* cleavage of the Si–Si bond in the Si cluster model SiH(SiH3)(OH)-SiH3 by H3PO4 in water, 3 additional explicit water molecules, 1 M etchant, direct pathway without an adduct, not the lowest path found: ωB97M-V/C-PCM//B3LYP-D4 (remark: this method missed its lab check) ΔG‡(25 °C, largest rise from reactants or any earlier minimum) 113.5 kJ/mol
* aqueous cleavage of the Si-N bond of SiF3-N(SiH3)2 (a cluster model of silicon nitride) by HO2⁻ (keeping its O-O bond), 3 additional explicit water molecules, 1 M etchant, associative mechanism: r²SCAN-D4/SMD//B3LYP-D4 (remark: this method missed its lab check; ωB97M-V's Si-N barriers are far below those from measured etch rates) Gibbs free energy barrier at 25 °C (largest rise from the reactants or any preceding minimum, including off-path minima) 61.5 kJ/mol, log10 of the pseudo-first-order Eyring rate constant per bond in s⁻¹ at 25 °C and 1 mol/L etchant 2.0